DFT results

* AlInSb2 (P3m1), (11-20) surface plane, film thickness 6.7 Å: PBE0@PBE computed electronic band gap 1.71 eV
* NbTaP2 (P-6m2), (11-20) surface plane, film thickness 10.0 Å: DFT-PBE density of states N(E) averaged over approximately E_F ± 0.2 eV 0.527 states/eV per atom
* WNbCN (P3m1), (11-20) surface plane, film thickness 8.7 Å: DFT-PBEsol work function 4.40 eV
* rutile MoO2 (P42/mnm), (001) surface, 6.3 Å film: RPBE (remark: doubtful: the cells may differ in a second way, such as a distortion that only some of them made, so their differences needn't come from the stated change) density of states N(E) averaged over approximately E_F ± 0.2 eV 0.329 states/eV per atom, maximum local spin moment 0.001 μ_B
* SrSi2 (P4332), (001) surface, 6.5 Å film: DFT-PBEsol work function 3.45 eV
* Al3BAs4 (R3m), V_As[0] (site 4 of 4), 32-site supercell, all Δμ = 0 relative to the elemental phases: rSCAN (remark: doubtful: it includes the strain energy of another functional's geometry) E_form 4.19 eV
* TiZr2HfN4 (Pmm2), V_N[0] (site 2 of 4), supercell size: 32 atoms: DFT-PBEsol density of states N(E) averaged over approximately E_F ± 0.4 eV 0.372 states/eV per atom
* PbGeS3, sheet: revPBE+D3(BJ) computed maximum bandgap in the neighbourhood of the Fermi energy 2.318 eV, computed energy of the lowest unoccupied state relative to the highest occupied state 2.318 eV
* AuNaTe (P63/mmc), (11-20) surface plane, film thickness 4.7 Å: DFT-PBE EA 3.04 eV
* ScIn3O6 (R3): DFT-r2SCAN volume per atom 12.6 Å³ per atom
* GaTlSSe (P3m1), freestanding sheet, 4 layers thick: PBEsol+D3 (remark: doubtful) work function 4.49 eV
* Zn5S3Se2 (R3m), (11-20) surface plane, film thickness 5.8 Å: DFT-PBEsol mean nearest-neighbor separation 2.303 Å, film thickness measured between the outermost atomic centers 4.365 Å, min. internuclear distance 2.240 Å
* VTiC2 (P4/mmm), (110) surface plane, film thickness 4.2 Å: DFT-PBEsol work function 3.84 eV
* WSnNb2S4Se4 (Pmm2): DFT (LDA) (remark: doubtful: it includes the strain energy of another functional's geometry) mixing energy relative to NbWS2Se2 and NbSnS2Se2 in the Pmm2 structure 86.28 meV atom⁻¹
* B11 CuTi, (100) surface plane, film thickness 7.7 Å: DFT-PBEsol E_surf 2.28 J m-2
* BiSb3Se3Te3 (Cm), freestanding sheet, 2 layers thick: rev-vdW-DF2 EA 4.91 eV